Computed values

Compound  System  Theory  Remark  Result
slab model of the tetragonal Hf0.5Zr0.5O2 (110) surface (P42/nmc, free-standing, 6 cation layers)  indices in the a, b, c = 3.6, 3.6, 5.2 Å setting, Hf/Zr alternating plane by plane, adsorbate-free  r2SCAN+rVV10  not checked against measurements; it may have no barrier to the lower form; only metastable  mean cation Bader charge in cation layer 1 (counted from the surface, mean of both faces) 2.60 e; mean cation Bader charge in cation layer 2 (counted from the surface, mean of both faces) 2.67 e; mean cation Bader charge in cation layer 3 (counted from the surface, mean of both faces) 2.67 e
a free-standing (010) film of 2 cation layers cut from polar orthorhombic (Pca21) ZrO2  polar axis c, bare  r2SCAN+rVV10  not checked against measurements; the film left that phase as it relaxed, and what it became depends on the search  mean cation Bader charge in cation layer 1 (counted from the surface, mean of both faces) 2.60 e
substrate-free HfO2 film 6 cation layers thick, cut parallel to the (001) plane of the non-polar Pbcn crystal  H2O adsorbed on both surfaces at 1 per 28 Å² each, indexed to lattice parameters 4.9, 5.7 and 5.2 Å  r2SCAN+rVV10  not checked against measurements  mean cation Bader charge in cation layer 1 (counted from the surface, mean of both faces) 2.64 e; mean cation Bader charge in cation layer 2 (counted from the surface, mean of both faces) 2.66 e; mean cation Bader charge in cation layer 3 (counted from the surface, mean of both faces) 2.67 e
a free-standing (001) film of 7 cation layers cut from α-PbO2-type (Pbcn) TiO2  indexed on a 4.5 × 5.5 × 4.9 Å cell, bare  r2SCAN+rVV10  not checked against measurements  mean cation Bader charge in cation layer 1 (counted from the surface, mean of both faces) 2.29 e; mean cation Bader charge in cation layer 2 (counted from the surface, mean of both faces) 2.35 e; mean cation Bader charge in cation layer 3 (counted from the surface, mean of both faces) 2.35 e; mean cation Bader charge in cation layer 4 (counted from the surface, mean of both faces) 2.36 e